Formula & Functional & Remark & Activation barrier from the adsorbed reactant [eV] \\
\hline
reaction Mo(Cp)* → Mo(cyclo[CCHCHCHCH])* + H* on Si-terminated hexagonal MoSi2(10-11) & rev-vdW-DF2 & this method missed its lab check & 1.66 \\